Computed values

According to rVV10, Li₂H₆SO₃ (space group Amm2, #38) has a directionally averaged hole effective mass (harmonic mean) of 1.200 m0 and a highest Gamma-point phonon wavenumber of the calculated cell of 3481 cm⁻¹.
According to r²SCAN, CuAuCs₂Se₂ (space group C2/m, #12) (remark: doubtful) has a directionally averaged hole effective mass (harmonic mean) of 0.462 m0.
According to r²SCAN, Bi₂SrBaB₂S₈ (space group Cm, #8) has a directionally averaged hole effective mass (harmonic mean) of 0.716 m0 and a highest Gamma-point phonon wavenumber of the calculated cell of 907.8 cm⁻¹.
At the r²SCAN level, KScTi2O6 (space group Imm2) shows a directionally averaged hole effective mass (harmonic mean) of 1.028 m0.
At the TM level, chalcopyrite BeGeN₂ shows a directionally averaged hole effective mass (harmonic mean) of 0.546 m0.
At the r²SCAN level, Cu₂BeBr₄ (space group I-42m, #121) shows a directionally averaged hole effective mass (harmonic mean) of 1.355 m0 and a highest Gamma-point phonon wavenumber of the calculated cell of 466.1 cm⁻¹.
At the r²SCAN level, Hg₄PbS₄Se (space group R3m, #160) (remark: doubtful: the gap is so narrow that the bands may be inverted) shows a directionally averaged hole effective mass (harmonic mean) of 0.165 m0.
According to OFR2, ScGa2AlN4 (space group P3m1) has a directionally averaged hole effective mass (harmonic mean) of 0.577 m0.
According to r²SCAN, BiInCs₂IBr₅ (space group P1, #1) (remark: doubtful) has a directionally averaged hole effective mass (harmonic mean) of 0.152 m0, a Hill shear modulus of 5.48 GPa, a VRH-averaged elastic modulus E of 14.68 GPa, a Poisson's ratio (Voigt–Reuss–Hill average) of 0.341 and a polycrystalline longitudinal sound velocity of 2.263 km s⁻¹.
At the HSE level, Ga₂CuAgTeS₃ (space group Cm, #8) (remark: doubtful) shows a directionally averaged hole effective mass (harmonic mean) of 0.423 m0.
According to r²SCAN, ThNa₂Rb₂O₄ (space group C2/m, #12) (remark: doubtful) has a directionally averaged hole effective mass (harmonic mean) of 4.780 m0.
At the r2SCAN+D3(BJ)-ATM level, AgScSe₂ (space group P-42₁m, #113) shows a directionally averaged hole effective mass (harmonic mean) of 0.473 m0.
At the AM05 level, BiLaLi₂Te₄ (space group P2/m, #10) (remark: doubtful) shows a directionally averaged hole effective mass (harmonic mean) of 0.274 m0.
According to r²SCAN, InLiSeS (space group I2₁2₁2₁, #24) has a directionally averaged hole effective mass (harmonic mean) of 0.545 m0.
At the GGA-PBEsol level, K3RbMgAs2 (space group R3m) shows a directionally averaged hole effective mass (harmonic mean) of 1.915 m0, a Hill shear modulus of 6.96 GPa, a VRH-averaged elastic modulus E of 18.00 GPa, a C11 of 26.10 GPa and a C12 of 9.41 GPa.
At the GGA-PBEsol level, In5AlP4As2 (space group P3m1) (remark: doubtful: the gap is so narrow that the bands may be inverted) shows a directionally averaged hole effective mass (harmonic mean) of 0.088 m0.